First-principles data

1. Ca6Pd2Ge (space group P-62m): GGA-PBEsol bulk modulus B 41 GPa